First-principles data

At the DFT-HSE06 level, Fe on Zr's site in monoclinic ZrO2 [P21/c] shows a shortest Fe–O bond length, q = +2 of 1.80 Å, an off-centre displacement of the Fe atom at charge +2 of 0.40 Å, a shortest Fe–O bond length, q = 0 of 1.78 Å, an off-centre displacement of the Fe atom at charge 0 of 0.34 Å, a shortest Fe–O bond length, q = -1 of 1.95 Å and an off-centre displacement of the Fe atom at charge -1 of 0.13 Å.